Computed values

Calculations on the reaction Mo(CO)6 → Mo(CO)5* + CO on β-Si3N4(0001) with 6.0 Cl and 6.0 NH per nm² (1.50 nm² cell, gas at 10 Pa) with transition-state theory on r2SCAN+rVV10 (remark: this method missed its lab check on sticking probabilities) yield a log10 of the net rate per site in s⁻¹ at 150 °C, ignoring competing reactions of -14.1, a log10 of the net rate per site in s⁻¹ at 250 °C, ignoring competing reactions of -11.2, a log10 of the net rate per site in s⁻¹ at 350 °C, ignoring competing reactions of -9.3 and a log10 of the net rate per site in s⁻¹ at 450 °C, ignoring competing reactions of -7.9.

With transition-state theory on HSE06-D3(BJ)//r2SCAN+rVV10, we obtain for the reaction O-[C4H12NSi]* + Ta(NMe2)5 → O-Ta(NMe2)4* + [C4H12NSi]NMe2 (Ta(NMe2)5 = pentakis(dimethylamido)tantalum) at a full inhibitor layer of bis(dimethylamino)dimethylsilane (bound by SiMe2(NMe2)2 + H* → SiC4H12N* + C2H7N; 0.7 per nm²) on SiOCH, modeled as methylated amorphous SiO2 with 2.8 Si-CH3 and 1.4 OH per nm² (1.45 nm² cell, gas at 10 Pa) (remark: not checked against measurements; a higher saddle may lie on the way; from a constrained structure, not a true saddle; one patch of a glass that a learned potential made; the slab may have a lower form; with estimated vibrations) a log10 of the net rate per site in s⁻¹ at 150 °C, ignoring competing reactions of -31.3, a log10 of the net rate per site in s⁻¹ at 250 °C, ignoring competing reactions of -25.7 and a log10 of the net rate per site in s⁻¹ at 350 °C, ignoring competing reactions of -21.9.

With transition-state theory on optB88-vdW//r2SCAN+rVV10, we obtain for the reaction [C6H5N]H* + HfCl4 → [C6H5N]HfCl3* + HCl at a full inhibitor layer of aniline (bound by aniline → C6H6N* + ½ H2; 4.5 per nm²), less one molecule per cell, on clean TiN(100) (1.78 nm² cell, gas at 10 Pa) (remark: not checked against measurements; from a constrained structure, not a true saddle; the products lie above the transition state; with estimated vibrations) a log10 of the net rate per site in s⁻¹ at 150 °C, ignoring competing reactions of -8.8, a log10 of the net rate per site in s⁻¹ at 250 °C, ignoring competing reactions of -6.8 and a log10 of the net rate per site in s⁻¹ at 350 °C, ignoring competing reactions of -5.5.

Calculations on the reaction HfCp(NMe2)3 → C11H22HfN3* + H* (by C-H scission; HfCp(NMe2)3 = (cyclopentadienyl)tris(dimethylamido)hafnium) at a full inhibitor layer of methanethiol (bound by MeSH → CH3S* + ½ H2; 6.1 per nm²), less one molecule per cell, on clean Cu(111) surface (1.48 nm² cell, gas at 10 Pa) with transition-state theory on rev-vdW-DF2//r2SCAN+rVV10 (remark: not checked against measurements; a product has no bond to the surface, and might desorb; an unconfirmed saddle; assumes that the H is carried off; the inhibitors move aside, over an unknown barrier; with estimated vibrations) yield a log10 of the net rate per site in s⁻¹ at 150 °C, ignoring competing reactions of -4.6, a log10 of the net rate per site in s⁻¹ at 250 °C, ignoring competing reactions of -4.2 and a log10 of the net rate per site in s⁻¹ at 350 °C, ignoring competing reactions of -3.9.

With transition-state theory on rev-vdW-DF2//r2SCAN+rVV10, we obtain for the reaction RuO3(OH)* + H2 → RuHO2(OH)2* on Cu2O(100) with 5.6 bridging OH per nm² (a model of copper's native oxide), carrying the product of O-H* + RuO4 → O-RuO3(OH)* (1.43 nm² cell, gas at 10 Pa) (remark: not checked against measurements; a spin crossing wasn't calculated; its electronic state is in doubt; the precursor's own reaction is doubtful; the product can fall back, so it assumes a further step that takes 1 s; with estimated vibrations) a log10 of the net rate per site in s⁻¹ at 150 °C, ignoring competing reactions of -11.5, a log10 of the net rate per site in s⁻¹ at 250 °C, ignoring competing reactions of -9.5, a log10 of the net rate per site in s⁻¹ at 350 °C, ignoring competing reactions of -9.4 and a log10 of the net rate per site in s⁻¹ at 450 °C, ignoring competing reactions of -9.3.

With transition-state theory on ωB97M-V//r2SCAN+rVV10, we obtain for the reaction butanal → C4H8O(H)* (in which the surface's Si-H bond parts, with what it took from the surface in brackets) on H-terminated Si(100)-(2×1), one H per surface dimer atom (1.18 nm² cell, gas at 10 Pa) (remark: r2SCAN+rVV10 missed its lab check on sticking probabilities; with estimated vibrations) a log10 of the net rate per site in s⁻¹ at 150 °C, ignoring competing reactions of -12.6, a log10 of the net rate per site in s⁻¹ at 250 °C, ignoring competing reactions of -10.3, a log10 of the net rate per site in s⁻¹ at 350 °C, ignoring competing reactions of -8.8 and a log10 of the net rate per site in s⁻¹ at 450 °C, ignoring competing reactions of -7.6.

Calculations on the reaction [C2H3O2]* + Hf(OtBu)4 → OtBu* + [C2H3O2]Hf(OtBu)3* (Hf(OtBu)4 = tetrakis(tert-butoxo)hafnium) at a full inhibitor layer of acetic acid (bound by AcOH → C2H3O2* + ½ H2; 7.4 per nm²) on clean W(110) surface (1.48 nm² cell, gas at 10 Pa) with transition-state theory on optB88-vdW//r2SCAN+rVV10 (remark: not checked against measurements; a surface atom is drawn up, over an unknown barrier; from a constrained structure, not a true saddle; the final products' energy is unknown; with estimated vibrations) yield a log10 of the net rate per site in s⁻¹ at 150 °C, ignoring competing reactions of -91.2, a log10 of the net rate per site in s⁻¹ at 250 °C, ignoring competing reactions of -75.2 and a log10 of the net rate per site in s⁻¹ at 350 °C, ignoring competing reactions of -64.3.

With transition-state theory on rev-vdW-DF2//r2SCAN+rVV10, we obtain for the reaction Mo(CO)6 → Mo(CO)5* + CO at a full inhibitor layer of (dimethylamino)dimethyl(octyl)silane (bound by SiMe2(nOct)(NMe2) + H* → SiC10H23* + C2H7N; 2.7 per nm²), less one molecule per cell, on a-Al2O3 (7.2 OH/nm²) (1.11 nm² cell, gas at 10 Pa) (remark: not checked against measurements; an unconfirmed saddle; one patch of a glass that a learned potential made; the separated products may be too high; the slab has a lower form; with estimated vibrations) a log10 of the net rate per site in s⁻¹ at 150 °C, ignoring competing reactions of -17.8, a log10 of the net rate per site in s⁻¹ at 250 °C, ignoring competing reactions of -14.5 and a log10 of the net rate per site in s⁻¹ at 350 °C, ignoring competing reactions of -12.2.

With transition-state theory on r2SCAN+rVV10, we obtain for the reaction C4H12NSi* + H2O → C4H13NOSi + H* at a full inhibitor layer of bis(dimethylamino)dimethylsilane (bound by SiMe2(NMe2)2 + H* → SiC4H12N* + C2H7N; 2.3 per nm²) on hydroxylated monoclinic ZrO2(-111), with 4.5 bridging OH per nm² (1.33 nm² cell, gas at 10 Pa) (remark: this method missed its lab check on layers' densities and losses; a higher saddle may lie on the way; with estimated vibrations) a log10 of the net rate per site in s⁻¹ at 150 °C, ignoring competing reactions of -5.4, a log10 of the net rate per site in s⁻¹ at 250 °C, ignoring competing reactions of -4.0, a log10 of the net rate per site in s⁻¹ at 350 °C, ignoring competing reactions of -3.3 and a log10 of the net rate per site in s⁻¹ at 450 °C, ignoring competing reactions of -2.8.

Calculations on the reaction HfCp(NMe2)3 → Hf(C5H5)(NMe2)2* + NMe2* (HfCp(NMe2)3 = (cyclopentadienyl)tris(dimethylamido)hafnium) on a-WO3 with 4.1 OH/nm² (W native oxide model) (1.46 nm² cell, gas at 10 Pa) with transition-state theory on optB88-vdW//r2SCAN+rVV10 (remark: r2SCAN+rVV10 missed its lab check on sticking probabilities; one patch of a glass that a learned potential made; the product can fall back, so it assumes a further step that takes 1 s; with estimated vibrations) yield a log10 of the net rate per site in s⁻¹ at 150 °C, ignoring competing reactions of 1.8, a log10 of the net rate per site in s⁻¹ at 250 °C, ignoring competing reactions of 0.2, a log10 of the net rate per site in s⁻¹ at 350 °C, ignoring competing reactions of -2.6 and a log10 of the net rate per site in s⁻¹ at 450 °C, ignoring competing reactions of -4.7.

Calculations on the reaction [C2H5O]* + Hf(NMe2)4 → NMe2* + [C2H5O]Hf(NMe2)3 (Hf(NMe2)4 = tetrakis(dimethylamido)hafnium) at a full inhibitor layer of ethanol (bound by EtOH + OH* → C2H5O* + H2O; 5.9 per nm²) on a-HfO2 (6.7 OH/nm²) (1.19 nm² cell, gas at 10 Pa) with transition-state theory on optB88-vdW//r2SCAN+rVV10 (remark: not checked against measurements; from a constrained structure, not a true saddle; one patch of a glass that a learned potential made; with estimated vibrations) yield a log10 of the net rate per site in s⁻¹ at 150 °C, ignoring competing reactions of -27.6, a log10 of the net rate per site in s⁻¹ at 250 °C, ignoring competing reactions of -23.8 and a log10 of the net rate per site in s⁻¹ at 350 °C, ignoring competing reactions of -21.2.

Calculations on the reaction [C6H6N]* + Ru(tmm)(CO)3 → [C6H6N]Ru(tmm)(CO)2* + CO (Ru(tmm)(CO)3 = tricarbonyl(trimethylenemethane)ruthenium) at a full inhibitor layer of aniline (bound by aniline + OH* → C6H6N* + H2O; 3.8 per nm²), less one molecule per cell, on amorphous RuO2 film on Ru(0001) bearing 3.8 OH/nm² (model of the native oxide on Ru) (1.57 nm² cell, gas at 10 Pa) with transition-state theory on optB88-vdW//r2SCAN+rVV10 (remark: not checked against measurements; a spectator ligand has slipped on or left its metal; from a constrained structure, not a true saddle; its electronic state is in doubt; one patch of a glass that a learned potential made; the true top may be higher; with estimated vibrations) yield a log10 of the net rate per site in s⁻¹ at 150 °C, ignoring competing reactions of -20.7, a log10 of the net rate per site in s⁻¹ at 250 °C, ignoring competing reactions of -16.9 and a log10 of the net rate per site in s⁻¹ at 350 °C, ignoring competing reactions of -14.4.